Compound	Symmetry	Theory	Density of states within about 0.2 eV of the Fermi level [states/eV per atom]	Mean Fermi velocity [10⁵ m/s]	Spin polarisation near the Fermi level [%]	Largest spin moment on one atom [μB]	experiment
iron platinum	P4/nmm, no. 129	DFT (LDA)	1.080	3.223	-10.51	2.565	FePt (chemically ordered): ordered moment 2.8 μB (for Fe, neutron diffraction)